{"formula": "V_O near the a-La2O3/a-HfO2 interface", "case": "at a depth of 1.3 Å in amorphous HfO2 from interface 1, with 3 Hf and 1 La nearest neighbors", "xc": "r2SCAN meta-GGA", "remark": "one site in one model; one charge is only metastable; the glass itself may hold the carrier; the defect moves or rebonds away from this site; a nearby site is lower; a lower state of another sort isn't counted; includes a wider rearrangement of the stack; a lower structure may be missing; the same calculation in HSE06 missed its lab check", "(+2/+1) charge transition level above the VBM of amorphous La2O3 [eV]": 3.76}
{"formula": "V_O near the a-La2O3/a-SiO2 interface", "case": "at a depth of 0.1 Å in amorphous SiO2 from interface 2, with 2 La and 1 Si nearest neighbors", "xc": "HSE06 hybrid DFT", "remark": "one site in one model; a metastable level; a nearby site is lower; a lower state of another sort isn't counted; includes a wider rearrangement of the stack; not converged with the cell's size; this method missed its lab check", "(+2/+1) charge transition level above the VBM of amorphous La2O3 [eV]": 3.69, "E_CBM(a-La2O3) − ε(+2/+1) [eV]": 1.04, "(+2/+1) charge transition level above the VBM of amorphous SiO2 [eV]": 5.85, "E_CBM(a-SiO2) − ε(+2/+1) [eV]": 1.62}